Simulation summary

- (111) wolframite-type gallium tantalate surface (No. 13): r²SCAN surface energy 1.04 J/m²
- HfNb2Mo (Immm), (110) surface: r²SCAN surface energy 2.49 J/m²
- (10-2) InSb3Se6 surface (No. 11): r2SCAN+rVV10 surface energy 0.29 J/m²
- (11-20) Ga2RuHf6 surface (No. 189): r²SCAN surface energy 1.90 J/m²
- (201) PbI2Cl2 surface (No. 15): r2SCAN+rVV10 (remark: perhaps lowered by a distortion) surface energy 0.13 J/m²
- (101) Sr2TeF2 surface (No. 139): r²SCAN (remark: perhaps lowered by a distortion) surface energy 0.60 J/m²
- (010) K3SiTe3 surface (No. 12): r²SCAN (remark: may be polar) surface energy 0.41 J/m²
- (103) Ga2MgGeN4 surface (No. 121): r²SCAN surface energy 2.34 J/m²
- (101) silicon monoselenide surface (No. 62): r2SCAN+rVV10 surface energy 0.15 J/m²
- (100) CdBeGe2P4 surface (No. 82): r²SCAN surface energy 0.74 J/m²
- (110) AlNiCa2O5 surface (No. 46): r²SCAN surface energy 1.27 J/m²
- (20-21) RhLa2Ge3 surface (No. 191): r²SCAN surface energy 0.95 J/m²
- (11-20) hexagonal RuHfP surface: r²SCAN surface energy 2.10 J/m²
- (101) MnNb8 surface (No. 139): r²SCAN surface energy 2.42 J/m²
- (114) CdSiSb2 surface (No. 122): r2SCAN+rVV10 surface energy 0.69 J/m²
- (110) InAgBa2O4 surface (No. 123): r²SCAN surface energy 0.80 J/m²